{"compound": "initially adsorbate-free Ru(0001) slab with O added at an areal density of 5.3 nm⁻²", "system": "recoil ejection of Ru from the surface, out-of-plane outward kick to Ru, recoil energy 11.19 eV, surface bonds 9 Ru-Ru and 2 Ru-O, 1.21 Å below the highest atom, 0.76 nm² cell, T 0 K, one MD run", "method": "r2SCAN molecular dynamics", "elevation of Ru relative to its starting height at an elapsed time of 13.1 fs [angstrom]": 0.58, "elevation of Ru relative to its starting height at an elapsed time of 24.27 fs [angstrom]": 1.03, "elevation of Ru relative to its starting height at an elapsed time of 38.78 fs [angstrom]": 1.56, "elevation of Ru relative to its starting height at an elapsed time of 51.82 fs [angstrom]": 2.01, "elevation of Ru relative to its starting height at an elapsed time of 69.2 fs [angstrom]": 2.54, "elevation of Ru relative to its starting height at an elapsed time of 87.2 fs [angstrom]": 3.01}